Calculated properties

PBEsol+DMFT predicts that TiTaNiSi5 (P4/mmm, no. 123) has a largest screened d-shell local moment in the paramagnetic phase of 0.091 Bohr magnetons, a max. instantaneous d moment of 1.643 Bohr magnetons and a ratio of the quasiparticle effective mass to the band mass of 1.072.

PBEsol+DMFT gives La2MnFe3As4 (P-4m2, no. 115) (remark: not the ground state) a largest screened d-shell local moment in the paramagnetic phase of 3.613 Bohr magnetons and a max. instantaneous d moment of 3.749 Bohr magnetons.

PBEsol+DMFT gives BaFe4O7 (P63/m) (remark: not the ground state) a largest screened d-shell local moment in the paramagnetic phase of 4.722 Bohr magnetons and a max. instantaneous d moment of 4.747 Bohr magnetons.

PBEsol+DMFT gives HfTiIr6 (Fm-3m) a largest screened d-shell local moment in the paramagnetic phase of 0.043 Bohr magnetons, a max. instantaneous d moment of 1.562 Bohr magnetons and a ratio of the quasiparticle effective mass to the band mass of 1.008.

PBEsol+DMFT predicts that Mn3Sn (Fm-3m) (-4.5% uniaxial strain along [001], other dimensions held) (remark: not the ground state) has a largest screened d-shell local moment in the paramagnetic phase of 2.834 Bohr magnetons and a max. instantaneous d moment of 3.153 Bohr magnetons.

PBEsol+DMFT predicts that NbB2 (P6/mmm) (on the lattice of WB2) has a largest screened d-shell local moment in the paramagnetic phase of 0.029 Bohr magnetons, a max. instantaneous d moment of 1.675 Bohr magnetons and a ratio of the quasiparticle effective mass to the band mass of 1.065.

PBEsol+DMFT predicts that Co5Cu4 (I4/mmm) has a largest screened d-shell local moment in the paramagnetic phase of 1.218 Bohr magnetons, a max. instantaneous d moment of 1.716 Bohr magnetons and a ratio of the quasiparticle effective mass to the band mass of 3.706.

PBEsol+DMFT gives Co2Ag2CuRu (C2/m, no. 12) a largest screened d-shell local moment in the paramagnetic phase of 1.291 Bohr magnetons, a max. instantaneous d moment of 1.767 Bohr magnetons and a ratio of the quasiparticle effective mass to the band mass of 2.524.